Calculated properties

formula, space group, system, functional, remark, result
"elementary step *SiH2Cl2 → *SiH2Cl + *Cl on the Si/Ti-terminated (131) facet of TiSi2 (C54 structure, a < b < c)", -, -, r²SCAN+rVV10//rev-vdW-DF2, the same calculation in rev-vdW-DF2 missed its lab check; it probably has a faster way to split, activation barrier from the adsorbed reactant 0.44 eV; energy of the transition state relative to the gas-phase reactant -1.22 eV
amorphous 2:3:1 indium-gallium-zinc oxide, -, "O atom (bonded to 1 In and 2 Ga; 3.55 Å from the defect) at interstitial H (charge -1; as H on metal; nearest metals In at 1.8 Å, Ga at 1.8 Å, Zn at 2.8 Å, Ga at 3.0 Å and In at 3.1 Å)", LAK on r²SCAN geometries, such values missed their lab check; a learned potential made the glass; usually not the lowest form at this charge, quadrupole coupling C_Q of ¹⁷O 4.69 MHz
amorphous 5:1:6 indium-gallium-zinc oxide, -, "In atom (bonded to 5 O; 2.49 Å from the defect) at interstitial H (charge -1; as H on metal; nearest metals In at 1.9 Å, Zn at 1.9 Å, Zn at 2.4 Å, In at 2.5 Å and Ga at 3.2 Å)", HSE06 on r²SCAN geometries, "such values missed their lab check, which had only other elements; a learned potential made the glass; usually not the lowest form at this charge", quadrupole coupling C_Q of ¹¹⁵In 125 MHz
Y-Au-Sn compound YAuSn, "P63mc, no. 186", crystal structure from r2SCAN, r²SCAN, -, ballistic conductance per area (across the (0001) plane) 0.0474 ×10¹⁵ S/m²; ballistic conductance per area (across the (10-10) plane) 0.0705 ×10¹⁵ S/m²; ballistic conductance per area (across the (11-20) plane) 0.0730 ×10¹⁵ S/m²; ballistic conductance per area (across the (10-11) plane) 0.0674 ×10¹⁵ S/m²
Al, "Fm-3m, no. 225", substitutional Y on the Al site at the maximum of the generalized stacking fault energy (GSFE) curve for 1/6[11-2] slip on the (111) plane, r²SCAN, not checked against measurements, "segregation energy (on the site nearest the fault plane, negative if bound) -0.393 eV; change in the fault energy per 1% of sites (estimated for a dilute random solution) -22.4 mJ/m²"
amorphous 1:2:1 indium-gallium-zinc oxide, -, "Zn atom (neighbours O at 1.88, 1.93 and 1.93 Å; nearest metal Ga at 3.09 Å; 2.0 Å from the defect) at an O vacancy (charge +1; the missing O was bonded to 1 In, 1 Ga and 1 Zn; nearest metals Ga at 2.0 Å, Zn at 2.0 Å, In at 2.9 Å, Ga at 3.1 Å and Ga at 3.2 Å)", LAK on r²SCAN geometries, not checked against measurements; a learned potential made the glass; the isotropic part lacks core polarization; this form is never the stable one in HSE06, isotropic ⁶⁷Zn hyperfine coupling 92.0 MHz; principal ⁶⁷Zn hyperfine value (smallest in size) 84.0 MHz; principal ⁶⁷Zn hyperfine value (middle in size) 86.0 MHz; principal ⁶⁷Zn hyperfine value (largest in size) 107 MHz
an isolated pair of neutral Ni and Pd atoms, -, "lowest electronic state found, spin-unrestricted", scalar-relativistic MP2, unlike r2SCAN's, net number of unpaired spins (1.1 Å apart) 2; net number of unpaired spins (1.5 Å apart) 0.00; net number of unpaired spins (2 Å apart) 0.00
LiNbO3 (lithium niobium oxide), "R3c, no. 161", "cleavage along the (01-12) plane, LiNbO3 structure, interlayer spacing of 0.98 Å at the cleavage plane before separation, one face Li-terminated and the other O-terminated", r²SCAN, -, traction (at a rigid opening of 0.15 Å) 11.9 GPa; traction (at a rigid opening of 0.3 Å) 17.4 GPa; traction (at a rigid opening of 0.45 Å) 19.2 GPa; traction (at a rigid opening of 0.49 Å) 19.2 GPa; traction (at a rigid opening of 0.6 Å) 18.8 GPa; traction (at a rigid opening of 0.8 Å) 16.9 GPa
H/Si(110) (H-capped everywhere but the reacting site), -, "band of the antisymmetric deformation of SiH3 bonded to Si (2 modes per cell) at the reacting site before the step Si2H5* → SiH* + SiH4(g) (at two bonded surface atoms (Si-Si2H5 and Si-H)), in-plane cell area of 1.3 nm²", GGA-PBEsol, "not checked against measurements; rough, from few k-points", "infrared intensity (per cell, summed over both in-plane directions) 68 km/mol"
"AlN(10-10), with one NH2 on each top Al and one H on each top N", -, "band of the antisymmetric C-H stretch of CH3 bonded to Si (6 modes per cell) at the reacting site after the step N-H* + SiMe3(NMe2) → N-SiMe3* + HNMe2, 0.9 nm² cell", rev-vdW-DF2, the product may have lower forms, harmonic wavenumber (intensity-weighted mean) 3003 cm-1
bare (110) face of NiAl, -, "surface Al atom (bonded to 6 Ni and 2 Al, and to O of the adsorbate; 0.2 Å above the adsorbate-free surface's top heavy atom; one of 2 alike) beside intact adsorbed MoO2Cl2, 1.08 nm⁻² coverage", r²SCAN+rVV10, -, shortest bond length Al-Ni 2.45 Å; longest bond length Al-Ni 2.69 Å; shortest bond length Al-Al 2.87 Å; longest bond length Al-Al 2.92 Å; bond length Al-O (to the adsorbate) 1.85 Å
InAs (indium arsenide), "F-43m, no. 216", "stretched along [100], otherwise unconstrained", r²SCAN, -, strain energy (at 1% tensile strain) 0.4 meV/atom; strain energy (at 2.5% tensile strain) 2.9 meV/atom; strain energy (at 5% tensile strain) 11.8 meV/atom; strain energy (at 7.5% tensile strain) 26.9 meV/atom; strain energy (at 10% tensile strain) 48.5 meV/atom; strain energy (at 12.5% tensile strain) 76.6 meV/atom
the gas-phase silylation TaCl5 + SiH2Cl2 → Ta(SiHCl2)Cl4 + HCl, -, -, ωB97X-D3(BJ), -, reaction entropy at 298 K and 1 bar -10.2 J/(mol K); zero-point contribution to the reaction enthalpy -5.1 kJ/mol
ZnO (zinc oxide), -, "(Si_Zn–V_Zn) defect complex, charge +1, spin 1/2, about C1 symmetry, nucleus: Zn with 4 O at 1.97 to 1.98 Å, 3.56 Å from the atom with the most spin", r²SCAN on HSE06 geometries, "the sign means little, as η is near 1", quadrupole coupling eQVzz/h of ⁶⁷Zn -0.91 MHz
monoclinic P21/c phase of Hf0.5Zr0.5O2 with 6.25 cat.% Si and an uncompensated O-vacancy site fraction of 1.56%, -, "zero pressure, one Hf15Zr15Si2O63 SQS", DFT-LDA, not checked against measurements, mean static permittivity (at fixed strain) 18.7; mean optical permittivity 5.16; lowest principal static permittivity (at fixed strain) 16.1; middle principal static permittivity (at fixed strain) 18.9; highest principal static permittivity (at fixed strain) 21.0
P21/c Hf0.5Zr0.5O2 co-doped with 3.12% Y on the cation sublattice and 1.56% H on the anion sublattice, -, "zero pressure, one Zr16Hf15YO63H SQS", r²SCAN+rVV10, not checked against measurements, shortest edge of the pseudocubic cell 5.121 Å; middle edge of the pseudocubic cell 5.208 Å; longest edge of the pseudocubic cell 5.288 Å
amorphous 4:2:3 indium-gallium-zinc oxide, -, "O atom (neighbours Ga at 1.82 Å (which has 4 O), Ga at 1.93 Å (5 O), In at 2.19 Å (5 O); 3.68 Å from the defect) at interstitial H (charge -1; as H on metal; nearest metals In at 1.8 Å, In at 2.1 Å, Zn at 2.5 Å, Ga at 2.5 Å and Zn at 3.2 Å)", r²SCAN, such values missed their lab check; a learned potential made the glass; usually not the lowest form at this charge, quadrupole coupling C_Q of ¹⁷O 3.95 MHz; field-gradient asymmetry η 0.70
an O vacancy in amorphous In-Ga-Zn oxide (In:Ga:Zn = 2:1:1), -, "mean over sites, Fermi level at the conduction band minimum, against ½O2", DD-PBE0, a learned potential made the glass; not checked against measurements, formation energy (charge +2) 3.70 eV
the gas-phase reaction GeH3(NHtBu) → GeH3(NH2) + Me2C=CH2, -, -, CCSD(T)//PBE0-D3(BJ), not checked against measurements, activation enthalpy at 298 K (one step) 283.2 kJ/mol
HfO2/SiO2 on Si(001), -, Si atom (bonded to 4 O at 1.62 to 1.64 Å; 2.4 Å into the amorphous SiO2 from the Si/SiO2 interface at the channel's lower face) in a stack, HSE06 ΔSCF, atoms' shifts narrowly missed their lab check; one small model of the interface; the frozen core made Si's shifts 12% too large in test molecules; includes this model's interface dipole, core-level Si 2p binding-energy shift (relative to the mean line inside the Si) 3.88 eV
gaseous SiI3OC(CH3)(CHC(CH3)(O)), -, -, PBE0-D3(BJ), -, shortest C-H distance 1.080 Å; longest C-H distance 1.09 Å; shortest C-C distance 1.370 Å; longest C-C distance 1.48 Å; shortest C-O distance 1.270 Å; longest C-O distance 1.30 Å
gaseous WCl4(NH2), -, name: amidotetrachlorotungsten, ωB97M-V without VV10//ωB97X-D3(BJ), not checked against measurements, mean static electronic polarizability 17.3 Å³
"missing O atom with Cl added, near the boundary of amorphous Al2O3 on amorphous InGaZnO4", -, "in the amorphous Al2O3, 1.2 Å away from interface 1", r²SCAN, one site in one model; includes a wider rearrangement of the stack; not checked against measurements, binding energy (positive if bound) relative to a free Cl atom (charge +1 before and after) 3.92 eV
bare (100) face of TiN, -, "reaction [C2H5O]* + Mo(PhEt)2 → [C2H5O]Mo(PhEt)* + PhEt (Mo(PhEt)2 = bis(ethylbenzene)molybdenum) at a full inhibitor layer of ethanol (bound by EtOH → C2H5O* + ½ H2; 6.7 per nm²), less one molecule per cell,, in-plane cell area 1.78 nm², pressure of the gas 10 Pa", transition-state theory on r²SCAN+rVV10, not checked against measurements; an unconfirmed saddle; with estimated vibrations, Arrhenius activation energy of the reaction from the adsorbed state (250 °C) 2.43 eV; log10 of the prefactor of the reaction from the adsorbed state in s⁻¹ (250 °C) 12.8; log10 of the rate constant of the reaction from the adsorbed state in s⁻¹ (250 °C) -10.6; log10 of the reverse rate constant in s⁻¹ (250 °C) 6.2; log10 of the reaction probability per collision (250 °C) -21.6